DFT results

crystal, symmetry, case, method, remark, result
Pt2ErSi2, "I4/mmm, No. 139", -, MACE-MPA-0 (machine-learned potential), -, mean atomic volume 17.1 Å³ per atom
h-RuHfP, -, "-3% biaxial strain in the (11-20) plane, other dimensions held", DFT-PBEsol, doubtful, elastic strain energy 49.75 meV per atom
Al5YN6, "C2/m, No. 12", -, rev-vdW-DF2, doubtful: it includes the strain energy of another functional's geometry, heat of formation -1.37 eV per atom
HfSn2GeSi2N8, "Cm, No. 8", +0.8% uniaxial strain along [001], DFT-PBEsol, -, longest Hf–X distance (X = first-shell neighbor) 2.243 angstrom; average transverse strain -0.160 %